r2SCAN+rVV10 predicts that La2Zn5Sn (Cmcm) has a density ρ of 7.06 g/cc, an energy above the convex hull of competing phases of -2 meV atom⁻¹, an E<sub>coh</sub> of 3.07 eV/atom and a DOS at the Fermi level of 0.47 per eV per atom.

r2SCAN gives LaScS<sub>2</sub> (lanthanum scandium sulfide) (#166) a density ρ of 4.81 g/cc, an energy above the convex hull of competing phases of 42 meV atom⁻¹ and a DOS at the Fermi level of 0.45 per eV per atom.

r2SCAN+rVV10 predicts that antiperovskite Ca<sub>3</sub>PbO (#221) has a density ρ of 5.10 g/cc, an energy above the convex hull of competing phases of -56 meV atom⁻¹ and an E<sub>coh</sub> of 4.32 eV/atom.

r2SCAN+rVV10 predicts that Ca<sub>3</sub>Sb<sub>2</sub>Te<sub>2</sub>S<sub>4</sub> (#166) has a density ρ of 4.30 g/cc, an energy above the convex hull of competing phases of 31 meV atom⁻¹ and an E<sub>coh</sub> of 4.10 eV/atom.

r2SCAN+rVV10 gives RbAgTe (rubidium silver telluride) (#194) a density ρ of 5.32 g/cc, an energy above the convex hull of competing phases of -41 meV atom⁻¹ and an E<sub>coh</sub> of 2.91 eV/atom.

r2SCAN+rVV10 predicts that tricalcium diborate (#167) has a density ρ of 3.17 g/cc, an energy above the convex hull of competing phases of -60 meV atom⁻¹ and an E<sub>coh</sub> of 6.50 eV/atom. When Ca3(BO3)2 (R-3c) is measured, the density is 3.11 g/cm³ (takedaite, calculated from cell, X-ray).

r2SCAN predicts that AcIrB (actinium iridium boride) (#64) has a density ρ of 11.62 g/cc, an energy above the convex hull of competing phases of 39 meV atom⁻¹, an E<sub>coh</sub> of 6.30 eV/atom and a DOS at the Fermi level of 0.32 per eV per atom.

r2SCAN predicts that LaMgNiIn3 (Cmcm) has a density ρ of 6.88 g/cc, an energy above the convex hull of competing phases of -19 meV atom⁻¹, an E<sub>coh</sub> of 3.38 eV/atom and a DOS at the Fermi level of 0.34 per eV per atom.

r2SCAN gives CaLu<sub>2</sub>C<sub>6</sub> (calcium lutetium carbide) (#12) (non-spin-polarized) a density ρ of 6.34 g/cc, an E<sub>coh</sub> of 6.52 eV/atom and a DOS at the Fermi level of 0.17 per eV per atom.

r2SCAN gives KNa<sub>2</sub>NbO<sub>4</sub> (potassium sodium niobium oxide) (#121) a density ρ of 3.15 g/cc, an energy above the convex hull of competing phases of 24 meV atom⁻¹ and an E<sub>coh</sub> of 5.00 eV/atom.

r2SCAN gives the W-Al compound WAl<sub>12</sub> (#204) a density ρ of 3.93 g/cc, an energy above the convex hull of competing phases of 17 meV atom⁻¹, an E<sub>coh</sub> of 3.99 eV/atom and a DOS at the Fermi level of 0.27 per eV per atom. In the lab, WAl12 (Im-3) shows a density of 3.88 g/cm³ (cubic).

r2SCAN+rVV10 gives GaSiS (#164) a density ρ of 3.38 g/cc and an E<sub>coh</sub> of 4.13 eV/atom.

r2SCAN+rVV10 gives Fr<sub>4</sub>CdP<sub>2</sub> (francium cadmium phosphide) (#194) a density ρ of 5.34 g/cc and an energy above the convex hull of competing phases of 61 meV atom⁻¹.

r2SCAN+rVV10 gives Ta<sub>2</sub>BCl<sub>2</sub> (#164) a density ρ of 8.60 g/cc, an energy above the convex hull of competing phases of 53 meV atom⁻¹, an E<sub>coh</sub> of 6.32 eV/atom and a DOS at the Fermi level of 0.17 per eV per atom.

rev-vdW-DF2 predicts that Tl<sub>2</sub>GeAs<sub>2</sub>S<sub>6</sub> (#147) has a density ρ of 5.14 g/cc and an energy above the convex hull of competing phases of 28 meV atom⁻¹.

r2SCAN gives iridium(III) selenide (#167) a density ρ of 10.81 g/cc and an E<sub>coh</sub> of 4.69 eV/atom.

r2SCAN+rVV10 gives HgTaS<sub>2</sub> (mercury tantalum sulfide) (#166) a density ρ of 8.64 g/cc, an energy above the convex hull of competing phases of 54 meV atom⁻¹, an E<sub>coh</sub> of 4.68 eV/atom and a DOS at the Fermi level of 0.41 per eV per atom.

r2SCAN gives RbInO2 (R-3m) a density ρ of 6.22 g/cc, an energy above the convex hull of competing phases of -53 meV atom⁻¹ and an E<sub>coh</sub> of 3.94 eV/atom.

r2SCAN gives Ag<sub>3</sub>HgVO<sub>4</sub> (silver mercury vanadium oxide) (#1) a density ρ of 7.67 g/cc, an energy above the convex hull of competing phases of -42 meV atom⁻¹ and an E<sub>coh</sub> of 3.97 eV/atom.

r2SCAN gives titania (#65) a density ρ of 3.94 g/cc, an energy above the convex hull of competing phases of 117 meV atom⁻¹ and an E<sub>coh</sub> of 6.66 eV/atom. When TiO2 (phase not stated) is measured, the cohesive energy is 456 kcal/mol, or 6.59 eV per atom (total bonding energy per mole of formula units). When TiO2 (tetragonal) is measured, the density is 4.24 g/cm³ (X-ray).

r2SCAN predicts that BaLa<sub>2</sub>ZnS<sub>5</sub> (barium lanthanum zinc sulfide) (#140) has a density ρ of 4.85 g/cc, an energy above the convex hull of competing phases of -9 meV atom⁻¹ and an E<sub>coh</sub> of 5.09 eV/atom.

r2SCAN predicts that BaNiSb (barium nickel antimonide) (#187) has a density ρ of 6.27 g/cc, an energy above the convex hull of competing phases of 117 meV atom⁻¹, an E<sub>coh</sub> of 3.78 eV/atom and a DOS at the Fermi level of 0.86 per eV per atom.

r2SCAN+rVV10 predicts that Cu<sub>4</sub>SeCl<sub>4</sub> (#82) has a density ρ of 4.24 g/cc, an E<sub>coh</sub> of 3.31 eV/atom and a DOS at the Fermi level of 0.809 per eV per atom.

r2SCAN gives NaAgBi<sub>2</sub>S<sub>4</sub> (sodium silver bismuth sulfide) (#166) a density ρ of 6.10 g/cc, an energy above the convex hull of competing phases of 6 meV atom⁻¹ and an E<sub>coh</sub> of 3.12 eV/atom.

r2SCAN+rVV10 gives K3SrPd (P-3m1) a density ρ of 1.85 g/cc, an energy above the convex hull of competing phases of 62 meV atom⁻¹, an E<sub>coh</sub> of 2.00 eV/atom and a DOS at the Fermi level of 0.64 per eV per atom.

r2SCAN gives the Ti-Tc compound TiTc<sub>3</sub> (#123) a density ρ of 9.77 g/cc, an E<sub>coh</sub> of 6.15 eV/atom and a DOS at the Fermi level of 0.697 per eV per atom.

r2SCAN predicts that gamma-MoC (P-6m2) has a density ρ of 8.67 g/cc, an energy above the convex hull of competing phases of -59 meV atom⁻¹, an E<sub>coh</sub> of 6.78 eV/atom and a DOS at the Fermi level of 0.19 per eV per atom. In the lab, it shows a density of 8.7 g/cm³ (γ, hexagonal).

r2SCAN predicts that barium calcium fluoroborate (#189) has a density ρ of 4.11 g/cc, an energy above the convex hull of competing phases of 29 meV atom⁻¹ and an E<sub>coh</sub> of 6.14 eV/atom.

r2SCAN predicts that the Li-Mg-Zr compound LiMg<sub>2</sub>Zr (#187) has a density ρ of 2.80 g/cc, an energy above the convex hull of competing phases of 84 meV atom⁻¹, an E<sub>coh</sub> of 2.63 eV/atom and a DOS at the Fermi level of 0.60 per eV per atom.

PBEsol predicts that lithium hexafluorogallate (#12) has a density ρ of 3.33 g/cc.

r2SCAN+D4 predicts that BiCdO<sub>2</sub>Br (#63) has a density ρ of 7.54 g/cc and an energy above the convex hull of competing phases of 48 meV atom⁻¹.

r2SCAN gives RbNaTa<sub>2</sub>O<sub>6</sub> (rubidium sodium tantalum oxide) (#160) a density ρ of 7.37 g/cc, an energy above the convex hull of competing phases of 32 meV atom⁻¹ and an E<sub>coh</sub> of 6.32 eV/atom.